Computed values

crystal & symmetry & theory & remark & result \\
\hline
cubic HfFeCd₄ & F4̄3m & DFT-PBEsol & not the ground state & density of electronic states g(E) within roughly 0.2 eV on either side of the Fermi level 0.672 states/eV per atom; electron spin polarization in an energy window around EF 4.80 % \\
hexagonal HfPo & P6₃/mmc & r2SCAN+rVV10 & - & density of electronic states g(E) within roughly 0.2 eV on either side of the Fermi level 0.302 states/eV per atom; average Fermi velocity 2.403 10⁵ m/s \\